Task: estimate the BEEF-vdW result for a substitutional Rb impurity at the Ba site (RbBa) (14-fold site) in SnBa5Ge2 (space group Fmmm) (1 out of 20).
Answer: density of states within about 0.4 eV of the Fermi level 0.668 states/eV per atom

Q: What does HSEsol+SOC give for the (10-10) face of Mo5Ta (space group P-3m1) (15.5 Å thick film) (remark: doubtful: it includes the strain energy of another functional's geometry)?
A: The surface energy is 3.6 J/m2.

Q: What does DD-PBE0 give for Hf2PbBaO6 (space group Imm2)?
A: The computed widest gap near the Fermi level is 5.177 eV and the computed gap between filled and empty levels is 5.177 eV.

Q: What does PBEsol give for a substitutional Zn impurity at the Pd site (ZnPd) (site 2 of 3) in Sn3InPd4Ba2 (space group C222) (1 out of 12)?
A: The substitution energy is 0.7 eV.

Task: estimate the r2SCAN result for a (0001) surface slab of AlFe2 (around 10 Å thick, {111} surface in the parent cubic setting, substitutional Co on the outermost Fe sites).
Answer: density of states within about 0.2 eV of the Fermi level 0.557 states/eV per atom, spin polarisation near the Fermi level -17.98 % and largest spin moment on one atom 2.634 μB

Q: What does HSE06 give for the (100) face of Pd8SbP2 (space group C2/m) (10.6 Å thick film) (remark: doubtful)?
A: The density of states within about 0.2 eV of the Fermi level is 0.257 states/eV per atom.

Task: estimate the HSE06 result for the neutral F self-interstitial (F_{i}) in HgLiRbF6 (space group P312) (27 atoms/cell).
Answer: density of states within about 0.4 eV of the Fermi level 0.292 states/eV per atom

Task: estimate the r2SCAN result for MnCuSrSe3 (space group Cmcm).
Answer: volume 22 Å³/atom

Q: What does OFR2 give for a substitutional Ru impurity at the W site (RuW) in tungstenite (tungsten disulphide) (space group P63/mmc) (1 out of 8) (remark: doubtful: it includes the strain energy of another functional's geometry)?
A: The substitution energy is 3.0 eV.

Task: estimate the r2SCAN+D3(BJ) result for an isolated sheet of ZrHf2Se6 (space group C2/m) (2 ML).
Answer: hole mass (harmonic mean over directions) 0.199 m_e

Task: estimate the HSE06 result for the (100) face of ZrHfN2O (space group I4mm) (8.0 Å thick film).
Answer: computed band gap 3.5 eV

Task: estimate the r2SCAN result for IrSrGe3 (space group Fmm2).
Answer: density of states within about 0.4 eV of the Fermi level 0.356 states/eV per atom

Task: estimate the PET-OMAD-S (machine-learned potential) result for Cu2Y3Mg4 (space group C2/m).
Answer: lowest optical phonon at the zone centre (negative if imaginary) 62.60 cm⁻¹

Q: What does optB88-vdW give for a substitutional P impurity at the S site (PS) in Bi2Rh3S2 (space group I213) (1 out of 8)?
A: The density of states within about 0.4 eV of the Fermi level is 0.516 states/eV per atom.

Task: estimate the r2SCAN result for the (100) face of SrRbSb (space group P4/nmm) (5.6 Å thick film).
Answer: surface energy 0.3 J/m2

Q: What does vdW-DF-cx give for the (100) face of MoSi2-type AlAu2 (space group I4/mmm) (11.7 Å thick film) (remark: doubtful: it includes the strain energy of another functional's geometry)?
A: The surface energy is 1.7 J/m2.

Task: estimate the HSE06 result for Cd3S2Se (space group P63mc).
Answer: computed band gap 1.8 eV

Task: estimate the PBEsol result for GaZn2AgO4 (space group I-42m).
Answer: elastic constant C33 138.5 GPa, elastic constant C44 24.84 GPa, Poisson's ratio (Hill average) 0.416, longitudinal speed of sound in a polycrystal 5.171 km/s, transverse speed of sound in a polycrystal 1.957 km/s and elastic Debye temperature 284.7 K

Task: estimate the MACE-MPA-0+D3(BJ) (machine-learned potential) result for perovskite GaYO3.
Answer: bulk modulus 188 GPa

Task: estimate the r2SCAN result for C substituting for P in SrPd3P (space group Pm) (1 in 6).
Answer: density of states within about 0.4 eV of the Fermi level 0.373 states/eV per atom

Task: estimate the EAM (force field) result for MoCo2Pt (space group I-4m2) (remark: without LO-TO splitting).
Answer: highest zone-center phonon 243 cm-1

Task: estimate the PBEsol result for ZnNiCoZr (space group I-4m2).
Answer: volume 13 Å³/atom

Q: What does PBEsol+D3(BJ) give for the (110) face of delta-lithium aluminum oxide (8.2 Å thick film)?
A: The electron affinity is 1.9 eV.

Q: What does Stillinger-Weber (force field) give for Cd3Hg3S2Se4 (space group P1)?
A: The volume is 27 Å³/atom.